Simulation summary

At the r2SCAN level, triclinic La7ThTa7SiO32(0 0 1) in P1 shows a surface energy per unit area of 1.1 J/m^2.
At the r2SCAN level, tetragonal ordered HfZnGe0.5Si0.5(1 1 2) in I4mm shows a surface energy per unit area of 1.1 J/m^2.
At the r2SCAN level, monoclinic CoIrSi2(0 1 1) in P2_1/m (nonmagnetic calculation) shows a surface energy per unit area of 1.8 J/m^2.
According to r2SCAN, the (110) surface of Mg2Ta2Mo3N8 in Cmcm has a surface energy per unit area of 2.6 J/m^2.